Calculations on the (2-1-12) surface of CaBiRuO6 (P-31c) (ending in O over half a plane of CaO2 and O, from the bulk band edges) with DFT-HSE06 yield an ionization potential (IP) of 7.06 eV.